{"compound": "monoclinic β-Ga2O3 (C2/m) with 4.17% of the Ga atoms replaced by Re (1.6×10²¹ cm⁻³)", "system": "uncharged dopants in a regular array, each next to 6 oxygen atoms, r2SCAN lattice as before doping, mirror-only site symmetry, SOC ignored", "method": "HSE06 on r2SCAN geometries", "remark": "not checked against measurements", "average minority-spin Re d-level energy in the conduction band above the valence-band edge [eV]": 6.47, "bottom of the Re d level in the conduction band in the minority-spin channel, referenced to the valence band maximum [eV]": 6.17, "top of the minority-spin Re d-derived conduction-band states, measured from the valence band maximum [eV]": 6.75, "occupation of the minority-spin Re d state in the CB [%]": 0.0, "Re weight of the minority-spin Re d level in the CB [%]": 66}